Computed values

Compound, Symmetry, Functional, Remark, Bulk modulus [GPa]
Sr3PdAs4, Immm, MACE-MPA-0 (machine-learned potential), -, 45
MnPb2, I4/mcm, PBEsol, not the ground state, 45
Zr2V3Mn, R-3m, PBEsol, -, 169
ScGeTe3, P-31m, PET-OMat-S+D3(BJ) (machine-learned potential), -, 28
TiNiAg, I4mm, PBEsol, -, 157
LuScAsTe, R3m, PBEsol, -, 79
Li2SrS2, P-3m1, PET-OMat-S (machine-learned potential), -, 44
Ga5P3AsSb, R3m, MACE-MPA-0 (machine-learned potential), -, 68
Al4AsSb3, Amm2, PBEsol, -, 57
Ga4AlP5, Imm2, GFN1-xTB (tight binding), -, 69
Ru3Ir2Ag, P3m1, MACE-MPA-0 (machine-learned potential), -, 263
Sr4ZnTl, P4/mmm, MACE-MPA-0 (machine-learned potential), -, 21
Ag2Al2SeS3, C2, PBEsol, -, 70
SrAgP, P-6m2, PET-OMAD-S (machine-learned potential), -, 59
Ca2Mg4Te3S3, C2/m, r²SCAN, -, 46
Hf2Zr3TaCu2, I4mm, PBEsol, -, 127
TiRu2, Cmmm, PBEsol, -, 245
CaOBr, C2/m, MACE-MPA-0+D3(BJ) (machine-learned potential), -, 21
Pd2CuSn2, P-3m1, PET-OMat-S (machine-learned potential), -, 93
MoZn2Al, P4/mmm, HSE06, -, 145
ZrTi5O2, Imm2, PBEsol, "doubtful: the cells may differ in a second way, such as a distortion that only some of them made, so their differences needn't come from the stated change", 159
Cd3BeS3Te, P3m1, PET-OMAD-S (machine-learned potential), -, 56
Sn5C2Ge3, Cm, PET-OMat-S (machine-learned potential), -, 62
Ti3HfCu2, P4/mmm, PET-OMat-S (machine-learned potential), -, 113